Computed values

| Compound | System | Theory | Remark | C 1s core ionization energy (relative to the vacuum level of the surface with no adsorbate, calibrated using one experimental peak) [eV] |
|---|---|---|---|---|
| α-cristobalite SiO2(101) with 4.9 Q³ silanols/nm² | C atom (in C2H6Ga; bonded to 2 H, C and Ga) of the adsorbed product of the step O-GaEt2* → O-GaHEt* + CH2=CH2 (earlier: GaEt3 binds at O-H and loses Et as C2H6), adsorbate coverage of 0.61 per nm² | HSE06 ΔSCF on r2SCAN+rVV10 geometries | its lab check passed, but had no case like this; the product may have lower forms | 289.56 |
| aminated (001) surface of monoclinic HfO2 with 3.8 bridging NH2 and 3.8 bridging OH groups per nm² | C atom (in C6O6W; bonded to O and W; C-O 1.15 Å, C-W 2.05 Å; one of 4 alike) of reacted W(CO)6 (turned into C6H2NO6W (with NH2 from the slab, on Hf)), adsorbate coverage of 0.95 per nm² | PBEsol ΔSCF on r2SCAN+rVV10 geometries | its lab check passed, but had no case like this; the surface is metastable, as it has a lower form; other products may be lower | 291.21 |
| hydroxylated α-Al2O3(0001), with 15.3 bridging OH per nm² | C atom (in a molecule with no bond to the surface; bonded to 3 H and N; one of 2 alike) of intact adsorbed SiMe3(NMe2), coverage 0.73 per nm² | HSE06 ΔSCF on r2SCAN+rVV10 geometries | its lab check passed, but had no case like this | 290.43 |
| hydroxylated monoclinic ZrO2(-111) surface (4.5 bridging OH/nm²) | C atom (in C6H17HfN2O; bonded to 3 H and N; one of 2 alike) of the adsorbed product of the step O-Hf(NEtMe)3* + H2O → O-Hf(NEtMe)2(OH)* + HNEtMe (earlier: Hf(NEtMe)4 binds at O-H and loses NEtMe as HNEtMe), adsorbate coverage of 0.75 per nm² | PBEsol ΔSCF on r2SCAN+rVV10 geometries | its lab check passed, but had no case like this; the product may have lower forms | 290.38 |